We ran GGA-PBEsol on Sr4Li3AgTe4F4 [I-42m] (-3% uniaxial strain along [110], other dimensions held) (remark: doubtful) and found that its hole mass (harmonic mean over directions) is 0.501 m_e. When SnY4S7 [P-3m1] is calculated with vdW-DF-cx, the hole mass (harmonic mean over directions) is 1.175 m_e. When MgCd5Se3Te3 [Pm] is calculated with SCAN, the hole mass (harmonic mean over directions) is 0.243 m_e. When SrGaTaO$_5$ [No. 15] (uniaxial [010] strain of +1.5%) is calculated with GGA-PBEsol, the hole mass (harmonic mean over directions) is 2.430 m_e, the energy relative to the unstrained cell is 1.793 meV/atom and the uniaxial stress, positive in tension is 2.959 GPa. When PbLa$_2$ZrO$_6$ [No. 155] is calculated with GGA-PBEsol, the hole mass (harmonic mean over directions) is 2.128 m_e. We ran r2SCAN+D3(BJ) on Al2Si4Se11 [P-1] (remark: doubtful) and found that its hole mass (harmonic mean over directions) is 1.835 m_e. We ran r²SCAN on La2S2HF [P-6m2] (on the lattice of La2Se2HF) and found that its hole mass (harmonic mean over directions) is 1.115 m_e, its shear modulus (Hill average) is 37.25 GPa, its Young's modulus (Hill average) is 93.29 GPa, its elastic constant C11 is 133.7 GPa and its elastic constant C12 is 63.66 GPa. We ran r2SCAN+D3(BJ) on SO3 [P21/c] (+6.75% shear strain between [001] and [010]) and found that its hole mass (harmonic mean over directions) is 3.701 m_e, its median energy of the optical transitions is 11.61 eV, its energy relative to the unstrained cell is 1.927 meV/atom and its shear stress is 0.732 GPa. When Pb$_5$Sn$_2$Te$_7$ [No. 71] is calculated with LDA (remark: doubtful), the hole mass (harmonic mean over directions) is 0.081 m_e. We ran r²SCAN on KNbO$_3$ [No. 99] (+2% equibiaxial strain in (110), other strain components zero) (remark: doubtful) and found that its hole mass (harmonic mean over directions) is 1.541 m_e. When ordered GeS$_{0.25}$Se$_{0.75}$ [No. 6] (uniaxial [010] strain of +2%) is calculated with LDA (remark: doubtful), the hole mass (harmonic mean over directions) is 0.651 m_e. When Na2InBO4 [I-4] is calculated with GGA-PBEsol (remark: doubtful), the hole mass (harmonic mean over directions) is 2.962 m_e. When Ga$_4$AlP$_2$As$_3$ [No. 44] ((010)-plane biaxial strain: -2.4%) is calculated with r²SCAN, the hole mass (harmonic mean over directions) is 0.215 m_e, the median energy of the optical transitions is 4.796 eV, the energy relative to the unstrained cell is 14.47 meV/atom and the mean in-plane stress, positive in tension is -4.426 GPa. We ran r²SCAN on ordered Mg$_{0.25}$Cd$_{0.75}$Te [No. 121] ((110)-plane biaxial strain: +0.75%) and found that its hole mass (harmonic mean over directions) is 0.296 m_e, its energy relative to the unstrained cell is 0.671 meV/atom and its mean in-plane stress, positive in tension is 0.487 GPa. When C8H20Cu2I2N4S4 [P-1] (at 2 GPa) is calculated with rVV10 (remark: doubtful), the hole mass (harmonic mean over directions) is 4.211 m_e. We ran r2SCAN+D3(BJ) on ZrNAt [Pmmn] and found that its hole mass (harmonic mean over directions) is 0.312 m_e, its shear modulus (Hill average) is 26.94 GPa, its Young's modulus (Hill average) is 66.42 GPa and its Poisson's ratio (Hill average) is 0.233. We ran r2SCAN+rVV10 on NaBa$_4$Ta$_3$O$_{12}$ [No. 229] (+1.5% shear deformation between [110] and [001]) (remark: doubtful) and found that its hole mass (harmonic mean over directions) is 1.105 m_e. When AuNCO [No. 63] is calculated with r2SCAN+rVV10 (remark: doubtful), the hole mass (harmonic mean over directions) is 0.475 m_e. When RbKNaAs [No. 186] is calculated with LDA (remark: doubtful: the gap is so narrow that the bands may be inverted), the hole mass (harmonic mean over directions) is 0.847 m_e. We ran HSE on BaSrScSbO$_6$ [No. 146] (remark: doubtful) and found that its hole mass (harmonic mean over directions) is 1.394 m_e. When C$_2$H$_6$N$_4$Se$_2$ [No. 14] (at 1.5 GPa) is calculated with LDA, the hole mass (harmonic mean over directions) is 1.209 m_e. When Ca6Si2NF [Fm-3m] is calculated with HLE17, the hole mass (harmonic mean over directions) is 0.147 m_e. When Mg$_2$PN$_3$ [No. 36] (+2.4% equibiaxial strain in (100), other strain components zero) is calculated with GGA-PBEsol, the hole mass (harmonic mean over directions) is 1.189 m_e, the energy relative to the unstrained cell is 12.87 meV/atom and the mean in-plane stress, positive in tension is 7.826 GPa. When C$_3$H$_{20}$N$_4$S$_{10}$ [No. 42] is calculated with HSE06+D3 (remark: doubtful), the hole mass (harmonic mean over directions) is 5.350 m_e.